compound, space group, system, functional, remark, result
corundum (aluminum oxide), -, "complex of hafnium on the aluminum site and lanthanum on the aluminum site (Hf_Al–La_Al), charge +2, spin 1/2, about C1 symmetry, nucleus: La with 11 O at 2.13 to 3.06 Å, part of the defect, 4.13 Å from the atom with the most spin", HSE, -, local spin population from Voronoi analysis 0.030 electrons; s-orbital spin population in the atom's PAW sphere 0.003 electrons; spin-up minus spin-down p occupation in the atom's PAW sphere 0.019 electrons; d-orbital spin population in the atom's PAW sphere 0.009 electrons; Nf↑ − Nf↓ in the atom's PAW sphere 0.002 electrons
monoclinic ZrO2, P21/c, "Ru on Zr's site, charge -3, spin 1/2, about C1 symmetry, nucleus: Zr with 7 O at 2.12 to 2.30 Å and 1 Ru at 2.68 Å, 2.68 Å from the atom with the most spin", DD-PBE0 on HSE06 geometries, this charge is never the stable one, local spin population from Voronoi analysis -0.029 electrons
m-hafnia, -, "complex of titanium on the hafnium site and a lithium interstitial (Ti_Hf–Li_i), charge 0, spin 1/2, about C1 symmetry, nucleus: Hf with 7 O at 2.04 to 2.25 Å, 3.37 Å from the atom with the most spin", PBEsol on HSE06 geometries, -, local spin population from Voronoi analysis 0.007 electrons
C, Fd-3m, "Be on C's site next to Mg on C's site, charge +1, spin 1/2, about Cs symmetry, nucleus: C with 3 C at 1.47 to 1.51 Å and 1 Mg at 2.06 Å, 2.84 Å from the atom with the most spin", r²SCAN on HSE06 geometries, -, local spin population from Voronoi analysis -0.031 electrons
diamond cubic Si, Fd-3m, "Au on Si's site next to Sn on Si's site, charge +1, spin 1, about C3v symmetry, nucleus: Si with 4 Si at 2.35 to 2.36 Å, 5.94 Å from the atom with the most spin, mean of 6 alike", r²SCAN on HSE06 geometries, the ground state is unsure, local spin population from Voronoi analysis 0.032 electrons
4H-silicon carbide, -, "complex of phosphorus on the silicon site and a fluorine interstitial (P_Si–F_i), 4H polytype, charge +1, spin 1/2, on the quasi-cubic site of Si, about C1 symmetry, nucleus: Si with 4 C at 1.83 to 1.88 Å, 1.83 Å from the atom with the most spin", DD-PBE0 on HSE06 geometries, this charge is never the stable one, local spin population from Voronoi analysis 0.015 electrons
hexagonal lanthana, -, "complex of hafnium on the lanthanum site and zirconium on the lanthanum site (Hf_La–Zr_La), charge +1, spin 1/2, about Cs symmetry, nucleus: Hf with 6 O at 2.12 to 2.14 Å, part of the defect, 4.0 Å from the atom with the most spin", PBEsol on HSE06 geometries, this charge is never the stable one, local spin population from Voronoi analysis 0.006 electrons
zinc-blende SiGe, -, "nickel on the silicon site (Ni_Si), an ordered alloy, charge +1, spin 1/2, about C3v symmetry, nucleus: Si with 4 Ge at 2.40 Å, 7.86 Å from the atom with the most spin, mean of 3 alike", r²SCAN on HSE06 geometries, sensitive to the k-mesh, local spin population from Voronoi analysis 0.008 electrons
HfSiO4, I41/amd, "La on Hf's site next to La on Hf's site, charge 0, spin 1, about C1 symmetry, nucleus: Si with 4 O at 1.59 to 1.65 Å, 1.65 Å from the atom with the most spin", DD-PBE0 on HSE06 geometries, the defect's images may have set the spin's place, local spin population from Voronoi analysis -0.009 electrons
zircon-type ZrSiO4, -, "complex of fluorine on the oxygen site and fluorine on the oxygen site (F_O–F_O), charge +1, spin 1/2, about C2 symmetry, nucleus: Si with 4 O at 1.61 to 1.63 Å, 3.6 Å from the atom with the most spin, mean of 2 alike", DD-PBE0 on HSE06 geometries, this charge is never the stable one, local spin population from Voronoi analysis 0.005 electrons
ZB indium(III) phosphide, -, "complex of nitrogen on the phosphorus site and an indium vacancy defect (N_P–Vac_In), charge -2, spin 1/2, about Cs symmetry, nucleus: P with 3 In at 2.52 to 2.53 Å, 3.99 Å from the atom with the most spin, mean of 2 alike", HSE, -, local spin population from Voronoi analysis 0.021 electrons; s-orbital spin population in the atom's PAW sphere 0.004 electrons; spin-up minus spin-down p occupation in the atom's PAW sphere 0.009 electrons
zinc-blende gallium(III) phosphide, "F-43m, #216", "complex of silicon on the gallium site and a gallium vacancy defect (Si_Ga–Vac_Ga), charge -1, spin 1/2, about C1 symmetry, nucleus: P with 3 Ga at 2.31 to 2.33 Å, 3.63 Å from the atom with the most spin", PBEsol on HSE06 geometries, -, local spin population from Voronoi analysis 0.017 electrons
HZO (HfZrO4), "Pc, #7", "complex of fluorine on the oxygen site and yttrium on the hafnium site (F_O–Y_Hf), polar orthorhombic phase, Hf and Zr in alternate (001) planes, charge -1, spin 1/2, on the O site with 1 Hf and 2 Zr at a mean 2.11 Å, about C1 symmetry, nucleus: Hf with 7 O at 2.06 to 2.23 Å, 3.39 Å from the atom with the most spin", HSE, this charge is never the stable one, local spin population from Voronoi analysis 0.017 electrons; s-orbital spin population in the atom's PAW sphere 0.001 electrons; d-orbital spin population in the atom's PAW sphere 0.016 electrons
α-germanium, -, "complex of the vacancy and a hydrogen interstitial (Vac_Ge–H_i), at the measured lattice, charge 0, spin 1/2, about Cs symmetry, nucleus: Ge with 4 Ge at 2.45 Å, 4.14 Å from the atom with the most spin", PBEsol on HSE06 geometries, probably depends on the cell's size; sensitive to the k-mesh, local spin population from Voronoi analysis 0.027 electrons
wurtzite AlN, P63mc, "Si on Al's site next to Y on Al's site, charge 0, spin 1/2, about C1 symmetry, nucleus: Si with 4 N at 1.76 to 1.87 Å, part of the defect and with the most spin", HSE, -, local spin population from Voronoi analysis 0.239 electrons; s-orbital spin population in the atom's PAW sphere 0.010 electrons; spin-up minus spin-down p occupation in the atom's PAW sphere 0.046 electrons; d-orbital spin population in the atom's PAW sphere 0.028 electrons
quartz (silicon dioxide), "P3_221, #154", "complex of sulfur on the oxygen site and sulfur on the oxygen site (S_O–S_O), charge +1, spin 1/2, about C2 symmetry, nucleus: Si with 3 O at 1.59 to 1.60 Å and 1 S at 2.13 Å, 2.13 Å from the atom with the most spin, mean of 2 alike", r²SCAN on HSE06 geometries, -, local spin population from Voronoi analysis -0.001 electrons
cubic Y2O3, Ia-3, "Fe on Y's site, charge -2, spin 3/2, on the Y site with 6 O at a mean 2.28 Å, about C1 symmetry, nucleus: Y with 6 O at 2.25 to 2.36 Å, 3.2 Å from the atom with the most spin, mean of 2 alike", r²SCAN on HSE06 geometries, -, local spin population from Voronoi analysis -0.056 electrons